DFT results

compound; symmetry; system; theory; remark; result
Ni + Ge system (two neutral atoms in free space); -; lowest state found, E_int/Vnn, with Vnn the nuclear repulsion energy; scalar-relativistic r2SCAN; not checked against measurements; screening function (2 Å apart) -0.000429
Al(CH₂CHCH₂)(C₂H₅)₂ adsorbed on the Al/Ni-terminated NiAl(110) surface; -; -; r2SCAN+rVV10//rev-vdW-DF2; the same calculation in rev-vdW-DF2 missed its lab check; "adsorption energy (negative if bound) -1.72 eV; formation energy (against Al(s), CH4(g) and H2(g)) 5.07 eV"
gaseous SbHF; -; name: fluorohydridoantimony; ωB97M-V//ωB97X-D3(BJ); -; "Sb 5p share of the orbital emptied by vertical ionization 92 %; F 2p share of the orbital emptied by vertical ionization 6 %; root-mean-square radius of the orbital emptied by vertical ionization 1.6 Å"
AsIn; F4̄3m, No. 216; S substituting for As at an intrinsic stacking fault (ISF) on (111), q = +1; r2SCAN (VASP); -; "Bader charge of S (on the site nearest the fault plane) -0.9 e; shortest S-In distance (on the site nearest the fault plane) 2.689 Å; displacement of S off its site (on the site nearest the fault plane) 0.00 Å; Bader charge of S (far from the fault) -0.9 e; shortest S-In distance (far from the fault) 2.691 Å; displacement of S off its site (far from the fault) 0.00 Å"
Si(111) capped by a monolayer of H, one on each topmost Si; -; "etch step (*Si)2Si(OH)2 + H2O(g) + H2O(g) → (*Si)Si(OH)3 + *SiH + H2O(g) (H2O breaking the Si-Si back bond, with a second H2O as the proton's relay; once the site has reacted with 1 H2O), A = 1.15 nm² per surface cell"; HSE06-D3(BJ)//r2SCAN+rVV10 with a ωB97M-V cluster correction; not checked against measurements; co-adsorption energy of both molecules before reaction (negative if bound) -0.88 eV
lanthanum-doped wurtzite Al₀.₇₅Sc₀.₂₅N (16.7% of cation sites); -; (0001) layer under equibiaxial strain of +3%, one Al₂₈Sc₁₂La₈N₄₈ special quasi-random cell, domain-wall-free polarity inversion through the h-BN-like layered structure; r2SCAN+rVV10; "this method missed its lab check; real films switch at far lower fields"; "intrinsic coercive field from the path's steepest slope (forward) 19.7 MV/cm; intrinsic coercive field from the path's steepest slope (backward) 20.9 MV/cm"
aqueous cleavage of the Ge-Ge bond of GeH3-GeH3 (a cluster model of germanium) by HF2⁻; -; extra explicit H2O: 3, etchant: 1 mol/L, pathway: direct, no adduct; ωB97M-V/SMD//B3LYP-D4; "this method missed its lab check; no saddle was found, so a constrained structure stands in for it"; electronic energy of the first transition state relative to the separated reactants (Ge-F forms and Ge-Ge breaks) 100.6 kJ/mol
the third transition state in the aqueous cleavage of the Si-O bond of Si(OH)2-O in the ring Si(OH)2O(SiH2O)2 (a cluster model of strained SiO2) by water; -; "3 further explicit waters, in pure water, associative path; at this point: Si-O breaks and H transfer"; ωB97M-V/SMD//B3LYP-D4; -; "Si-O Wiberg bond order (bond to the leaving group) 0.38; intrinsic atomic orbital charge on the central Si 1.88 e; intrinsic atomic orbital charge on the leaving O -0.91 e"
Zr-doped o-HfO₂ (Pca2₁) at 75% of the cation sites, with the dopants layered in successive adjacent cation planes perpendicular to b; -; stress-free Zr₂₄Hf₈O₆₄ supercell, uniform ferroelectric switching through the tetragonal phase; r2SCAN+rVV10; "this method missed its lab check; real films switch at far lower fields"; "intrinsic coercive field from the path's steepest slope (forward) 13.0 MV/cm; intrinsic coercive field from the path's steepest slope (backward) 13.0 MV/cm"
β-Si₃N₄(0001) surface terminated with 6.0 NH₂ and 6.0 NH per nm²; -; "band of the C-O stretch of CO bonded to Mo (the higher in wavenumber of 2 such; one mode per cell) at the reacting site after the step Mo(CO)6 → Mo(CO)5* + CO, A_cell = 1.5 nm²"; DFT-PBEsol; the product may have lower forms; mean length of the stretching bonds 1.160 Å
zircon-type HfO₄Si; -; zirconium substitutional on hafnium; DD-RSH-CAM; this charge state isn't settled; "distance from the Zr atom to its nearest neighbour, O (charge -1) 2.21 Å; displacement of the Zr atom from the lattice site (charge -1) 0.00 Å; distance from the Zr atom to its nearest neighbour, O (charge -2) 2.19 Å; displacement of the Zr atom from the lattice site (charge -2) 0.03 Å"
amorphous SiO2 with 4.1 OH per nm²; -; "reaction O-H* + HfCl4 → O-HfCl3* + HCl at a full inhibitor layer of acetic acid (bound by AcOH + OH* → C2H3O2* + H2O; 3.4 per nm²), 1.45 nm² cell, gas at 10 Pa"; transition-state theory on r2SCAN+rVV10; "not checked against measurements; one patch of a glass that a learned potential made; the slab has a lower form; with estimated vibrations"; "Arrhenius activation energy of the reaction from the adsorbed state (250 °C) 1.18 eV; log10 of the prefactor of the reaction from the adsorbed state in s⁻¹ (250 °C) 13.1; log10 of the rate constant of the reaction from the adsorbed state in s⁻¹ (250 °C) 1.8; log10 of the reaction probability per collision (250 °C) -2.9"
TeZn; F4̄3m, No. 216; antiphase boundary with (110) as its boundary plane, offset in-plane from the ideal structure, fixed normal stress giving 3% elongation along the normal, incl. work against it, fault separation d = 32 Å; HSE06 on r2SCAN geometries; not checked against measurements; "calculated band gap narrowing 0.955 eV; valence band edge relative to the perfect crystal's 0.467 eV; conduction band edge relative to the perfect crystal's -0.488 eV; calculated band gap without the fault 2.004 eV"
t-HfO₂ (space group P42/nmc) with uncompensated vacancies on 1.56% of the O sublattice; -; clamping: polar-phase (001) plane at 0% biaxial strain, orientation: lowest in energy for this phase, cell: Hf₃₂O₆₃; r2SCAN+rVV10; -; "effective coordination number of Hf 6.3; mean bond length of Hf 2.132 Å; effective coordination number of O 3.2; mean bond length of O 2.132 Å"
amorphous indium zinc oxide (1:5 In:Zn) with one O replaced by N; -; charge -1, as a nitride ion, with N bonded to Zn at 2.09 Å, Zn at 2.11 Å, Zn at 2.12 Å, In at 2.17 Å, In at 2.20 Å; DFT-r2SCAN; a learned potential made the glass; "highest harmonic wavenumber of the defect's atoms, with the host held 576 cm-1; Bader charge of that N -1.56 e"
gas-phase reaction Ir(MeCp)(C2H4)2 + NH3 → Ir(NH2)(C2H4)2 + MeCpH; -; -; PBE0-D3(BJ); -; "magnitude of the transition state's imaginary frequency 558 cm-1; N-H distance in the transition state (breaking bond) 1.562 Å; Ir-C distance in the transition state (breaking bond) 3.231 Å; C-H distance in the transition state (forming bond) 1.211 Å; Ir-N distance in the transition state (forming bond) 2.032 Å"
In₂O₃ in the amorphous phase; -; "O atom (bonded to 4 In; 3.68 Å from the defect) at an O vacancy (charge 0; the missing O was bonded to 3 In; nearest metals In at 1.7 Å, In at 2.1 Å, In at 2.3 Å, In at 3.3 Å and In at 4.0 Å)"; LAK on r2SCAN geometries; "such values missed their lab check; a learned potential made the glass; the structure isn't a minimum in HSE06; it may ionize in a larger cell"; quadrupole coupling C_Q of ¹⁷O 4.25 MHz
amorphous In-Ga-Zn oxide (In:Ga:Zn = 2:3:1); -; "In atom (bonded to 6 O; 3.47 Å from the defect) at an O vacancy holding one H (charge +1; as H on metal; the missing O was bonded to 2 In, 1 Ga and 1 Zn; nearest metals Ga at 1.8 Å, In at 2.1 Å, Zn at 2.5 Å, In at 2.5 Å and In at 3.6 Å)"; HSE06 on r2SCAN geometries; "such values missed their lab check, which had only other elements; a learned potential made the glass"; quadrupole coupling C_Q of ¹¹⁵In 97 MHz
gas-phase ion-pair formation e⁻ + n-C6H14 → CH3CHCH2CH2CH2CH3⁺ + H⁻ + e⁻; -; parent molecule: hexane; r2SCAN-D4//ωB97X-D3(BJ); not checked against measurements; thermochemical threshold energy at 0 K 10.28 eV
reaction of adsorbed cyclo[C(CHC)CCHCHCH] with adsorbed O to adsorbed cyclo[C(CHC)CCCHCH] and OH on Ru(0001); -; -; r2SCAN+rVV10//rev-vdW-DF2; the same calculation in rev-vdW-DF2 missed its lab check; activation barrier from the separately adsorbed reactants 1.75 eV
reaction Mo(acac)* + O* → Mo* + CH3C(O)2CHC(CH3)O* on Mo(321); -; acac: acetylacetonate; harmonic transition-state theory on RPBE//rev-vdW-DF2; the barrier may be too low, as DFT didn't follow the whole path; "log10 of the forward rate constant in s⁻¹ (200 °C, per site at unit coverages) -15.3; log10 of the forward rate constant in s⁻¹ (300 °C, per site at unit coverages) -10.4; log10 of the forward rate constant in s⁻¹ (400 °C, per site at unit coverages) -6.9; log10 of the backward rate constant in s⁻¹ (300 °C, per site at unit coverages) -2.1"
AlRh; Pm3̄m, No. 221; randomly located carbon interstitial defects (C_i), 11.8 defects per 100 lattice sites; DFT-PBEsol; "a cell changed shape, which a film might not allow; not fully relaxed"; "density 7.70 g/cm³; volume change from the perfect crystal with as many sites (uncertain by 0.5 points or more) 9.1 %"
amorphous indium gallium zinc oxide with an atomic ratio of In:Ga:Zn = 2:2:1; -; "O atom (bonded to 1 In and 2 Ga; to 2 In and 2 Ga without the defect; 1.64 Å from the defect) at interstitial H (charge -1; as a hydroxyl; nearest metals Zn at 2.4 Å, Ga at 2.5 Å, In at 2.5 Å, In at 3.0 Å and Ga at 3.2 Å)"; HSE06 on r2SCAN geometries; "such values missed their lab check; a learned potential made the glass; it may ionize in a larger cell; metals trap two of the electrons, and in HSE06 such forms are almost never as stable as charge +1; the sign means little, as η is near 1"; quadrupole coupling C_Q of ¹⁷O 4.16 MHz
gas-phase ligand exchange Cu(Me-amd) + AlH3 → CuH + AlH2(Me-amd); -; Me-amd: N,N'-dimethylacetamidinate; transition-state theory with Eckart tunneling on r2SCAN-D4//ωB97X-D3(BJ); "not checked against measurements; in ωB97M-V at 300 °C it's limited by collisions, so only an upper bound; overstated, as the saddle lies below the reactants; the pair may be trapped as a complex"; "log10 of the rate constant in cm³ molecule⁻¹ s⁻¹ (100 °C, high-pressure limit) -9.4; log10 of the rate constant in cm³ molecule⁻¹ s⁻¹ (200 °C, high-pressure limit) -9.3; log10 of the rate constant in cm³ molecule⁻¹ s⁻¹ (300 °C, high-pressure limit) -9.3; log10 of the rate constant in cm³ molecule⁻¹ s⁻¹ (400 °C, high-pressure limit) -9.2"
gas-phase reaction IrCp(CO)(PH3) → IrCp(PH3) + CO; -; -; CCSD(T)//PBE0-D3(BJ); "not checked against measurements; a species has a lower, rearranged form"; bond dissociation enthalpy at 298 K 291.8 kJ/mol
PCH₃ on the (111) surface of copper; -; -; rev-vdW-DF2; -; "shortest bond from adsorbate P to surface Cu 2.20 Å; C-H bond length within the adsorbate 1.10 Å; C-P bond length within the adsorbate 1.84 Å"
gaseous IrOF; -; name: fluorooxoiridium; ωB97M-V//ωB97X-D3(BJ); -; "Ir 5d share of the extra electron's orbital in the relaxed anion 62 %; O 2p share of the extra electron's orbital in the relaxed anion 29 %; F 2p share of the extra electron's orbital in the relaxed anion 6 %; root-mean-square radius of the extra electron's orbital in the relaxed anion 1.4 Å"
clean monoclinic HfO₂(001); -; ordered monolayer of the carboxylic acid C11H5F17O2 (R-COOH → RCOO* + H*, R = 1H,1H,2H,2H-perfluorodecyl, H* on a surface anion), grafting density 1.9 molecules/nm², 1 per simulation cell; optB88-vdW on rev-vdW-DF2 geometries; "not checked against measurements; includes a rearrangement of the surface"; reaction energy per molecule (from the uncoated surface and the gas, negative if favourable) -3.99 eV
Σ75 (7-51)[11-2] symmetric tilt grain boundary in rock-salt HfN; -; -; DFT-r2SCAN; not checked against measurements; work of separation 3.14 J/m²
CH₃OH* dissociation into CH₃O* and H* on the Si-terminated C49-TiSi₂(021) surface (a < c < b); -; -; r2SCAN+rVV10//rev-vdW-DF2; the same calculation in rev-vdW-DF2 missed its lab check; "activation barrier from the adsorbed reactant 0.36 eV; energy of the transition state relative to the gas-phase reactant -0.21 eV"
H/O/TiN(111) with a full O layer on the next-layer N sites and an H:O ratio of 1:3, H sitting on O; -; "reaction O-H* + HfCp(NMe2)3 → O-Hf(C5H5)(NMe2)2* + HNMe2 (with further changes of bonds; HfCp(NMe2)3 = (cyclopentadienyl)tris(dimethylamido)hafnium), 10 Pa gas pressure, 0.93 nm² cell"; transition-state theory on rev-vdW-DF2//r2SCAN+rVV10; "this method missed its lab check on sticking probabilities; an upper limit; crowded by its periodic images; no saddle was found; other bonds change too"; "log10 of the net rate per site in s⁻¹, ignoring competing reactions (150 °C) 4.1; log10 of the net rate per site in s⁻¹, ignoring competing reactions (250 °C) 4.1; log10 of the net rate per site in s⁻¹, ignoring competing reactions (350 °C) 4.0; log10 of the net rate per site in s⁻¹, ignoring competing reactions (450 °C) 4.0"
the gas-phase dissociation Sn(SiH3)2 → Sn(SiH3) + SiH3; -; -; B2GP-PLYP-D3(BJ)//ωB97X-D3(BJ); not checked against measurements; bond dissociation energy at 0 K 2.24 eV